First-principles data

At the PW6B95-D3(BJ)//ωB97X-D3(BJ) level, the gas-phase ligand exchange MoBr4 + SiCl4 → MoBr3Cl + SiBrCl3 (remark: not checked against measurements) shows a reaction enthalpy at 298 K of 15.0 kJ/mol. According to PW6B95-D3(BJ)//ωB97X-D3(BJ), the gas-phase oxygen transfer Ir(Me-amd)(CO)2 + N2O → IrO(Me-amd)(CO)2 + N2 (Me-amd: N,N'-dimethylacetamidinate) (remark: the same calculation in ωB97M-V missed its lab check on transition metals' reaction enthalpies) has a reaction enthalpy at 298 K of -2.1 kJ/mol. According to ωB97M-V//ωB97X-D3(BJ), the bimolecular gas-phase insertion step GeH2 + SiH(CH3)3 → CH3Si(CH3)2GeH3 has a reaction enthalpy at 298 K of -165.7 kJ/mol, a Gibbs energy of reaction at 100 °C and 1 bar of -109.6 kJ/mol, a Gibbs energy of reaction at 200 °C and 1 bar of -94.3 kJ/mol, a Gibbs energy of reaction at 300 °C and 1 bar of -79.1 kJ/mol and a Gibbs energy of reaction at 400 °C and 1 bar of -64.0 kJ/mol. At the ωB97M-V//ωB97X-D3(BJ) level, the gas-phase proton-transfer reaction Ga(CH3)2(NH2) + NH3 → Ga(CH3)(NH2)2 + CH4 shows a reaction enthalpy at 298 K of -50.3 kJ/mol, a Gibbs energy of reaction at 100 °C and 1 bar of -50.0 kJ/mol, a Gibbs energy of reaction at 200 °C and 1 bar of -50.1 kJ/mol, a Gibbs energy of reaction at 300 °C and 1 bar of -50.3 kJ/mol and a Gibbs energy of reaction at 400 °C and 1 bar of -50.6 kJ/mol. According to ωB97M-V//ωB97X-D3(BJ), the gas-phase proton-transfer reaction W(CH3O)Cl4 + CH3OH → W(CH3O)2Cl3 + HCl (remark: this method missed its lab check on transition metals' reaction enthalpies; strong spin-orbit coupling is left out) has a reaction enthalpy at 298 K of -28.2 kJ/mol, a Gibbs energy of reaction at 100 °C and 1 bar of -19.2 kJ/mol, a Gibbs energy of reaction at 200 °C and 1 bar of -16.7 kJ/mol, a Gibbs energy of reaction at 300 °C and 1 bar of -14.3 kJ/mol and a Gibbs energy of reaction at 400 °C and 1 bar of -12.0 kJ/mol. According to PW6B95-D3(BJ)//ωB97X-D3(BJ), the gas-phase reaction HfCp2Cl2 + cyclo[CH2SiH2CH2SiH2] → Hf(CH2SiH2CH2SiH2(cyclo[CHCHCHCHCH]))CpCl2 (second reactant: a molecular model of a carbosilane ring of two Si; surface modeled: a low-k organosilicate) (remark: not checked against measurements) has a reaction enthalpy at 298 K of 59.3 kJ/mol. At the PW6B95-D3(BJ)//ωB97X-D3(BJ) level, the gas-phase protolysis RuCp2 + HBr → RuCpBr + CpH (remark: the same calculation in ωB97M-V missed its lab check on transition metals' reaction enthalpies) shows a reaction enthalpy at 298 K of 180.1 kJ/mol. According to PW6B95-D3(BJ)//ωB97X-D3(BJ), the gas-phase protolysis Rh(C2H4)2Cp + CH3C(O)OH → Rh(CH3C(O)O)(C2H4)2 + CpH (remark: the same calculation in ωB97M-V missed its lab check on transition metals' reaction enthalpies) has a reaction enthalpy at 298 K of 78.0 kJ/mol. According to r2SCAN-D4//ωB97X-D3(BJ), the gas-phase protolysis NbCl5 + CH3SH → Nb(CH3S)Cl4 + HCl (remark: the same calculation in ωB97M-V missed its lab check on transition metals' reaction enthalpies) has a reaction enthalpy at 298 K of 10.6 kJ/mol. At the ωB97M-V//ωB97X-D3(BJ) level, the metathesis reaction NbH2Cl3 + AlH3 → NbH3Cl2 + AlH2Cl in the gas phase (remark: not checked against measurements) shows a reaction enthalpy at 298 K of -39.9 kJ/mol, a Gibbs energy of reaction at 100 °C and 1 bar of -42.6 kJ/mol, a Gibbs energy of reaction at 200 °C and 1 bar of -43.7 kJ/mol, a Gibbs energy of reaction at 300 °C and 1 bar of -44.8 kJ/mol and a Gibbs energy of reaction at 400 °C and 1 bar of -46.0 kJ/mol. According to PW6B95-D3(BJ)//ωB97X-D3(BJ), the gas-phase proton-transfer reaction IrF6 + PH3 → Ir(PH2)F5 + HF (remark: the same calculation in ωB97M-V missed its lab check on transition metals' reaction enthalpies; spin-contaminated; a ground state's spin is unsure; a species has a lower, rearranged form; strong spin-orbit coupling is left out) has a reaction enthalpy at 298 K of -82.9 kJ/mol. According to CCSD(T)//ωB97X-D3(BJ), the metathesis reaction RuF5 + SiCl4 → RuClF4 + SiCl3F in the gas phase (remark: not checked against measurements) has a reaction enthalpy at 298 K of -126.0 kJ/mol. According to r2SCAN-D4//PBE0-D3(BJ), the gas-phase reaction Sc(MeCp)3 + NH3 → Sc(MeCp)2(NH2) + MeCpH (remark: not checked against measurements) has a reaction enthalpy at 298 K of 9.9 kJ/mol. At the CCSD(T)//ωB97X-D3(BJ) level, the gas-phase ligand exchange SiH3N(CH3)2 + Si(CH3)3(N(CH3)2) → SiH2(N(CH3)2)2 + SiH(CH3)3 (remark: not checked against measurements) shows a reaction enthalpy at 298 K of -12.8 kJ/mol. At the ωB97M-V//ωB97X-D3(BJ) level, the bimolecular gas-phase insertion step SiF2 + W(CH3)6 → W(SiF2CH3)(CH3)5 (remark: this method missed its lab check on transition metals' reaction enthalpies) shows a reaction enthalpy at 298 K of -200.2 kJ/mol, a Gibbs energy of reaction at 100 °C and 1 bar of -136.6 kJ/mol, a Gibbs energy of reaction at 200 °C and 1 bar of -118.9 kJ/mol, a Gibbs energy of reaction at 300 °C and 1 bar of -101.4 kJ/mol and a Gibbs energy of reaction at 400 °C and 1 bar of -83.9 kJ/mol. According to PW6B95-D3(BJ)//ωB97X-D3(BJ), the gas-phase OA reaction Ir(hfac)(CO)2 + Si2H6 ⟶ Ir(SiH3)2(hfac)(CO)2 (hfac: hexafluoroacetylacetonate) (remark: the same calculation in ωB97M-V missed its lab check on transition metals' reaction enthalpies) has a reaction enthalpy at 298 K of -62.3 kJ/mol.